{"formula": "BBr₃ + SiH(CH₃)₃ → BHBr₂ + SiBr(CH₃)₃ (gas-phase ligand exchange)", "xc": "ωB97M-V//ωB97X-D3(BJ)", "Eckart tunneling correction factor for the highest transition state at 100 °C": 1, "Eckart tunneling correction factor for the highest transition state at 200 °C": 1, "Eckart tunneling correction factor for the highest transition state at 300 °C": 1, "Eckart tunneling correction factor for the highest transition state at 400 °C": 1}
{"formula": "gas-phase oxygen transfer Rh(MeCp) + N2O → RhO(MeCp) + N2", "xc": "ωB97M-V//ωB97X-D3(BJ)", "Eckart-barrier tunnelling transmission coefficient at 100 °C for the highest saddle point along the triplet reaction path": 1, "Eckart-barrier tunnelling transmission coefficient at 200 °C for the highest saddle point along the triplet reaction path": 1, "Eckart-barrier tunnelling transmission coefficient at 300 °C for the highest saddle point along the triplet reaction path": 1, "Eckart-barrier tunnelling transmission coefficient at 400 °C for the highest saddle point along the triplet reaction path": 1}
{"formula": "SnCl₂ + SiH₂Cl₂ → SnHCl + SiHCl₃ (gas-phase ligand exchange)", "xc": "ωB97M-V//ωB97X-D3(BJ)", "Eckart tunneling correction factor for the highest transition state at 100 °C": 1, "Eckart tunneling correction factor for the highest transition state at 200 °C": 1, "Eckart tunneling correction factor for the highest transition state at 300 °C": 1, "Eckart tunneling correction factor for the highest transition state at 400 °C": 1}
{"formula": "the gas-phase ligand exchange NbF5 + BBr3 → NbBrF4 + BBr2F", "xc": "ωB97M-V//ωB97X-D3(BJ)", "Eckart tunneling correction factor for the highest transition state at 100 °C": 1, "Eckart tunneling correction factor for the highest transition state at 200 °C": 1, "Eckart tunneling correction factor for the highest transition state at 300 °C": 1, "Eckart tunneling correction factor for the highest transition state at 400 °C": 1}
{"formula": "the gas-phase abstraction Sc(MeCp)3 + CH3 → Sc(cyclo[C(CH2)CHCHCHCH])(MeCp)2 + CH4", "xc": "ωB97M-V//ωB97X-D3(BJ)", "Eckart tunneling correction factor for the highest transition state at 100 °C": 8.6, "Eckart tunneling correction factor for the highest transition state at 200 °C": 3.5, "Eckart tunneling correction factor for the highest transition state at 300 °C": 2.3, "Eckart tunneling correction factor for the highest transition state at 400 °C": 1.8}
{"formula": "the gas-phase ligand exchange Ni(tmeda)Cl2 + SiH2I2 → Ni(tmeda)ClI + SiH2ClI", "case": "tmeda: tetramethylethylenediamine", "xc": "ωB97M-V//ωB97X-D3(BJ)", "Eckart tunneling correction factor for the highest transition state at 100 °C": 1, "Eckart tunneling correction factor for the highest transition state at 200 °C": 1, "Eckart tunneling correction factor for the highest transition state at 300 °C": 1, "Eckart tunneling correction factor for the highest transition state at 400 °C": 1}
{"formula": "gas-phase formation of SiF₂(OH)₂ and HF from SiF₃OH and H₂O by protonolysis", "xc": "ωB97M-V//ωB97X-D3(BJ)", "Eckart tunneling correction factor for the highest transition state at 100 °C": 1.4, "Eckart tunneling correction factor for the highest transition state at 200 °C": 1.2, "Eckart tunneling correction factor for the highest transition state at 300 °C": 1.2, "Eckart tunneling correction factor for the highest transition state at 400 °C": 1.1}
{"formula": "the gas-phase protolysis Ti(CH3O)I3 + CH3OH → Ti(CH3O)2I2 + HI", "xc": "ωB97M-V//ωB97X-D3(BJ)", "Eckart tunneling correction factor for the highest transition state at 100 °C": 1.3, "Eckart tunneling correction factor for the highest transition state at 200 °C": 1.2, "Eckart tunneling correction factor for the highest transition state at 300 °C": 1.1, "Eckart tunneling correction factor for the highest transition state at 400 °C": 1.1}
{"formula": "reaction of Zr(N(CH₃)₂)4 with BH₃ in the gas phase to give ZrH(N(CH₃)₂)3 and BH₂N(CH₃)₂", "xc": "ωB97M-V//ωB97X-D3(BJ)", "Eckart tunneling correction factor for the highest transition state at 100 °C": 1, "Eckart tunneling correction factor for the highest transition state at 200 °C": 1, "Eckart tunneling correction factor for the highest transition state at 300 °C": 1, "Eckart tunneling correction factor for the highest transition state at 400 °C": 1}
{"formula": "SiH₂I₂ + TiCl₄ → SiHClI₂ + TiHCl₃ (gas-phase ligand exchange)", "xc": "ωB97M-V//ωB97X-D3(BJ)", "Eckart tunneling correction factor for the highest transition state at 100 °C": 1, "Eckart tunneling correction factor for the highest transition state at 200 °C": 1, "Eckart tunneling correction factor for the highest transition state at 300 °C": 1, "Eckart tunneling correction factor for the highest transition state at 400 °C": 1}
{"formula": "gas-phase formation of Rh(NH₂)₂F₄ and HF from Rh(NH₂)F₅ and NH₃ by protonolysis", "xc": "ωB97M-V//ωB97X-D3(BJ)", "tunneling factor κ_tun (Eckart model) at the highest TS, 100 °C, quartet spin state": 1, "tunneling factor κ_tun (Eckart model) at the highest TS, 200 °C, quartet spin state": 1, "tunneling factor κ_tun (Eckart model) at the highest TS, 300 °C, quartet spin state": 1, "tunneling factor κ_tun (Eckart model) at the highest TS, 400 °C, quartet spin state": 1}
{"formula": "bimolecular gas-phase addition step HCOOH + MoO₂Cl₂ → MoO(HCOO)(OH)Cl₂", "xc": "ωB97M-V//ωB97X-D3(BJ)", "Eckart tunneling correction factor for the highest transition state at 100 °C": 1, "Eckart tunneling correction factor for the highest transition state at 200 °C": 1, "Eckart tunneling correction factor for the highest transition state at 300 °C": 1, "Eckart tunneling correction factor for the highest transition state at 400 °C": 1}
{"formula": "the gas-phase ligand exchange Ni(CH2CHCH2)Cp + SiCl4 → NiCpCl + SiCl3CH2CHCH2", "xc": "ωB97M-V//ωB97X-D3(BJ)", "Eckart-barrier tunnelling transmission coefficient at 100 °C for the highest saddle point along the triplet reaction path": 1, "Eckart-barrier tunnelling transmission coefficient at 200 °C for the highest saddle point along the triplet reaction path": 1, "Eckart-barrier tunnelling transmission coefficient at 300 °C for the highest saddle point along the triplet reaction path": 1, "Eckart-barrier tunnelling transmission coefficient at 400 °C for the highest saddle point along the triplet reaction path": 1}
{"formula": "gas-phase protolysis InCp + CH3C(O)OH → In(CH3C(O)O) + CpH", "xc": "ωB97M-V//ωB97X-D3(BJ)", "Eckart tunneling correction factor for the highest transition state at 100 °C": 4.7, "Eckart tunneling correction factor for the highest transition state at 200 °C": 2.5, "Eckart tunneling correction factor for the highest transition state at 300 °C": 1.9, "Eckart tunneling correction factor for the highest transition state at 400 °C": 1.6}
{"formula": "gas-phase reaction between Sb(N(CH₃)₂)3 and AlH₃ that forms SbH(N(CH₃)₂)2 and AlH₂(N(CH₃)₂)", "xc": "ωB97M-V//ωB97X-D3(BJ)", "Eckart tunneling correction factor for the highest transition state at 100 °C": 1, "Eckart tunneling correction factor for the highest transition state at 200 °C": 1, "Eckart tunneling correction factor for the highest transition state at 300 °C": 1, "Eckart tunneling correction factor for the highest transition state at 400 °C": 1}
{"formula": "the gas-phase oxidative addition Ru(Me-amd)2(CO) + N2H4 → Ru(Me-amd)2(NH2)2(CO)", "case": "Me-amd: N,N'-dimethylacetamidinate", "xc": "ωB97M-V//ωB97X-D3(BJ)", "remark": "spin-contaminated", "Eckart tunneling correction factor for the highest transition state at 100 °C": 11, "Eckart tunneling correction factor for the highest transition state at 200 °C": 3.5, "Eckart tunneling correction factor for the highest transition state at 300 °C": 2.2, "Eckart tunneling correction factor for the highest transition state at 400 °C": 1.7}